Computed values

1. FeNi7 (P4/mmm, tetragonal): DFT-r2SCAN formation energy -0.06 eV/atom
2. TiTaN (P3m1, trigonal): the Boltzmann equation for a metal (r²SCAN, scaled by Ziman's formula, with PBEsol's spin-orbit correction) phonon-limited resistivity at 77 K by Ziman's formula in r2SCAN, with any correction for spin-orbit coupling 2.02 μΩ cm